DFT results

Compound  Theory  Remark  Result
Ti adatom on Rh(110)  transition-state theory on r2SCAN+rVV10 with PBEsol's prefactor  this method missed its lab check on barriers; the adatom is metastable, as it's lower once it enters or rearranges the surface; the slab's magnetism may be an artefact; only a scale, as the barrier is under 3 kT  jump rate per path along the easiest diffusion direction at 25 °C 1.7e+11 s⁻¹; jump rate per path along the easiest diffusion direction at 100 °C 2.7e+11 s⁻¹; jump rate per path along the easiest diffusion direction at 250 °C 4.4e+11 s⁻¹; jump rate per path along the easiest diffusion direction at 400 °C 5.9e+11 s⁻¹
isolated Fe adatom on the bare MgO(100) surface  transition-state theory on HSE06//r2SCAN+rVV10 with r2SCAN+rVV10's prefactor  the same calculation in r2SCAN+rVV10 missed its lab check on barriers  jump rate per path along the easiest diffusion direction at 25 °C 0.013 s⁻¹; jump rate per path along the easiest diffusion direction at 100 °C 9.2 s⁻¹; jump rate per path along the easiest diffusion direction at 250 °C 16000 s⁻¹; jump rate per path along the easiest diffusion direction at 400 °C 1e+06 s⁻¹
B adatom on W(211)  transition-state theory on RPBE with PBEsol's prefactor  the same calculation in r2SCAN+rVV10 missed its lab check on barriers  jump rate per path along the easiest diffusion direction at 25 °C 0.00096 s⁻¹; jump rate per path along the easiest diffusion direction at 100 °C 1.7 s⁻¹; jump rate per path along the easiest diffusion direction at 250 °C 8200 s⁻¹; jump rate per path along the easiest diffusion direction at 400 °C 920000 s⁻¹
a single Mn adatom on bare CoSi2(111), ending in a Si-Co-Si trilayer  transition-state theory on rev-vdW-DF2 with r2SCAN+rVV10's prefactor  the same calculation in r2SCAN+rVV10 missed its lab check on barriers  jump rate per path along the easiest diffusion direction at 25 °C 2.6e-09 s⁻¹; jump rate per path along the easiest diffusion direction at 100 °C 5.4e-05 s⁻¹; jump rate per path along the easiest diffusion direction at 250 °C 4.5 s⁻¹; jump rate per path along the easiest diffusion direction at 400 °C 2400 s⁻¹
a single Co adatom on monolayer MoSe2  transition-state theory on HSE06//r2SCAN+rVV10 with r2SCAN+rVV10's prefactor  the same calculation in r2SCAN+rVV10 missed its lab check on barriers; assumes that the spin changes freely along the path; only a scale, as the barrier is under 3 kT  jump rate per path along the easiest diffusion direction at 250 °C 2.4e+12 s⁻¹; jump rate per path along the easiest diffusion direction at 400 °C 4.4e+12 s⁻¹
Al/ML-WS2 (single adatom) at 1.5% biaxial tension  transition-state theory on rev-vdW-DF2 with r2SCAN+rVV10's prefactor  the same calculation in r2SCAN+rVV10 missed its lab check on barriers; the program warned about an electronic state  jump rate per path along the easiest diffusion direction at 25 °C 6.1e+09 s⁻¹; jump rate per path along the easiest diffusion direction at 100 °C 2.5e+10 s⁻¹; jump rate per path along the easiest diffusion direction at 250 °C 1.2e+11 s⁻¹; jump rate per path along the easiest diffusion direction at 400 °C 3e+11 s⁻¹
one Pd adatom on the H-saturated 4H-SiC(0001) surface, a single H on each topmost Si atom  transition-state theory on rev-vdW-DF2 with r2SCAN+rVV10's prefactor  the same calculation in r2SCAN+rVV10 missed its lab check on barriers  jump rate per path along the easiest diffusion direction at 25 °C 1.3e+09 s⁻¹; jump rate per path along the easiest diffusion direction at 100 °C 6.1e+09 s⁻¹; jump rate per path along the easiest diffusion direction at 250 °C 3.4e+10 s⁻¹; jump rate per path along the easiest diffusion direction at 400 °C 8.7e+10 s⁻¹
isolated Cl adatom on the bare TaC(100) surface  transition-state theory on r2SCAN+rVV10  this method missed its lab check on barriers  jump rate per path along the easiest diffusion direction at 25 °C 3500 s⁻¹; jump rate per path along the easiest diffusion direction at 100 °C 210000 s⁻¹; jump rate per path along the easiest diffusion direction at 250 °C 2.3e+07 s⁻¹; jump rate per path along the easiest diffusion direction at 400 °C 3.2e+08 s⁻¹
a single Sn adatom on Re(0001)  transition-state theory on PBEsol with r2SCAN+rVV10's prefactor  the same calculation in r2SCAN+rVV10 missed its lab check on barriers  jump rate per path along the easiest diffusion direction at 25 °C 1.4e+10 s⁻¹; jump rate per path along the easiest diffusion direction at 100 °C 3.5e+10 s⁻¹
a single W adatom on bare TiC(100)  transition-state theory on r2SCAN+rVV10  this method missed its lab check on barriers  jump rate per path along the easiest diffusion direction at 25 °C 2.4e-09 s⁻¹; jump rate per path along the easiest diffusion direction at 100 °C 5e-05 s⁻¹; jump rate per path along the easiest diffusion direction at 250 °C 4.2 s⁻¹; jump rate per path along the easiest diffusion direction at 400 °C 2200 s⁻¹
Pd adatom on Mg(0001)  transition-state theory on RPBE with r2SCAN+rVV10's prefactor  the same calculation in r2SCAN+rVV10 missed its lab check on barriers; only a scale, as the barrier is under 3 kT  jump rate per path along the easiest diffusion direction at 25 °C 1.5e+11 s⁻¹; jump rate per path along the easiest diffusion direction at 100 °C 2.4e+11 s⁻¹; jump rate per path along the easiest diffusion direction at 250 °C 4.3e+11 s⁻¹; jump rate per path along the easiest diffusion direction at 400 °C 5.9e+11 s⁻¹
V adatom on Mo(100)  transition-state theory on RPBE with PBEsol's prefactor  the same calculation in r2SCAN+rVV10 missed its lab check on barriers  jump rate per path along the easiest diffusion direction at 25 °C 0.00075 s⁻¹; jump rate per path along the easiest diffusion direction at 100 °C 1.1 s⁻¹; jump rate per path along the easiest diffusion direction at 250 °C 4700 s⁻¹; jump rate per path along the easiest diffusion direction at 400 °C 470000 s⁻¹
a single Au adatom on Ir(111) under 3% of biaxial compression  transition-state theory on PBEsol with r2SCAN+rVV10's prefactor  not checked against measurements  jump rate per path along the easiest diffusion direction at 25 °C 3.1e+09 s⁻¹; jump rate per path along the easiest diffusion direction at 100 °C 1e+10 s⁻¹; jump rate per path along the easiest diffusion direction at 250 °C 4e+10 s⁻¹
a single V adatom on Ti(0001)  transition-state theory on r2SCAN+rVV10 with PBEsol's prefactor  this method missed its lab check on barriers; only a scale, as the barrier is under 3 kT  jump rate per path along the easiest diffusion direction at 25 °C 6.3e+11 s⁻¹; jump rate per path along the easiest diffusion direction at 100 °C 8e+11 s⁻¹; jump rate per path along the easiest diffusion direction at 250 °C 1.1e+12 s⁻¹; jump rate per path along the easiest diffusion direction at 400 °C 1.2e+12 s⁻¹
Y adatom on Ru(10-10)  transition-state theory on RPBE with PBEsol's prefactor  the same calculation in r2SCAN+rVV10 missed its lab check on barriers; the program warned about an electronic state; the slab's magnetism may be an artefact  jump rate per path along the easiest diffusion direction at 25 °C 1.7e+10 s⁻¹; jump rate per path along the easiest diffusion direction at 100 °C 3.8e+10 s⁻¹
Sn adatom on Zn(0001)  transition-state theory on PBEsol with r2SCAN+rVV10's prefactor  the same calculation in r2SCAN+rVV10 missed its lab check on barriers; only a scale, as the barrier is under 3 kT  jump rate per path along the easiest diffusion direction at 25 °C 1.4e+11 s⁻¹; jump rate per path along the easiest diffusion direction at 100 °C 2.3e+11 s⁻¹; jump rate per path along the easiest diffusion direction at 250 °C 4.2e+11 s⁻¹; jump rate per path along the easiest diffusion direction at 400 °C 5.8e+11 s⁻¹